Simulation summary

| Formula | Symmetry | Case | experiment | Method | Remark | Result |
|---|---|---|---|---|---|---|
| GaLaSe2 | P21 | - | - | HISS+SOC | doubtful | hole conductivity effective mass (directional harmonic mean) 0.571 m0 |
| NbTi2Zr3N6 | C2/m | - | - | r²SCAN | - | D(E) averaged from about 0.4 eV below to about 0.4 eV above EF 0.417 states/eV per atom; max. Γ phonon freq. (computed cell) 599.8 cm-1; energy relative to the composition-weighted average of ZrNbN2 and ZrTiN2 in their P4/mmm forms -7.741 meV atom⁻¹ |
| YLuZnIn | I-4m2 | - | - | GGA-PBEsol | - | mass density 8.018 g/cm3; average nearest-neighbor distance ⟨dNN⟩ 3.103 Å; average distance from Y to its 8 nearest neighbors 3.103 Å; average distance from Lu to its 8 nearest neighbors 3.103 Å |
| PtCuCaSi2 | I-4m2 | - | - | r²SCAN | without LO-TO splitting | maximum zone-center phonon frequency (no LO-TO splitting) 401 cm-1 |
| Sr2PbO4-type cadmium stannate | - | +1.5% [001] uniaxial strain | - | DD-RSH-CAM | - | calculated bandgap energy 3.05 eV |
| Li2YO6I | R-3 | at 16 GPa | - | r²SCAN | - | volume per atom 10.3 Å^3/atom |
| full-Heusler SnRu2Zr | - | - | - | r²SCAN | - | Poisson's ratio νH in the Hill approximation 0.269; speed of sound (longitudinal, polycrystalline) 5.943 km s⁻¹; transverse sound velocity vt of the polycrystalline aggregate 3.343 km s⁻¹; θD from elastic constants 433.3 K |
| CdPbSnS3 | Pmn21 | - | - | LDA | doubtful: it includes the strain energy of another functional's geometry | energy relative to the composition-weighted average of Pb2SnS3 and Cd2SnS3 in their Pmmn forms 7.099 meV atom⁻¹ |
| β-lead dioxide | - | - | optical gap 1.7 eV (β) | HSE | - | calculated bandgap energy 0.00 eV |
| Nb2CuS5O | P1 | ε = +4.5% along [010], all other strain components zero | - | r2SCAN-L | - | D(E) averaged from about 0.2 eV below to about 0.2 eV above EF 0.299 states/eV per atom |
| PdCaGe | P63/mmc | - | - | MACE-MPA-0 (machine-learned potential) | - | formation energy from the elements -0.72 eV per atom |
| GdZn2Al2 | I4/mmm | - | - | GGA-PBEsol | - | magnetic moment 1.41 Bohr magnetons per atom |